Simulation summary

According to PBEsol ΔSCF on r²SCAN geometries, P on Te's site in zinc-blende CdTe (F-43m) (charge -1, atom: Te with 4 Cd at 2.83 to 2.90 Å, 4.6 Å from the defect) (remark: such values missed their lab check, which had only other elements) has a Te 3d core-level shift relative to the perfect crystal of -0.29 eV.